Computed values

With PBEsol, we obtain for the (0 1 0) surface of M'-type YTaO₄ (16.3 Å film) a surface energy of 0.75 J/m2. Calculations on the (101̄0) surface of Al₂InGa₃Sb₆ (space group P31m) (19.7 Å film) with r²SCAN yield a surface energy of 0.52 J/m2.